TiPdS2 (P-6m2) / PBEsol+SOC / DOS within ~0.2 eV of E_F: 0.858 states/eV per atom
Ta4Mo (I4/m) / SCAN / DOS within ~0.2 eV of E_F: 1.049 states/eV per atom
Ti6RuCu (I4/mmm) / r²SCAN (remark: doubtful: the average over energy may be far from the value at the Fermi level itself, and can even change the other way) / DOS within ~0.2 eV of E_F: 0.959 states/eV per atom
BaCuTe2 (P4/nmm) / MS2 / DOS within ~0.2 eV of E_F: 0.222 states/eV per atom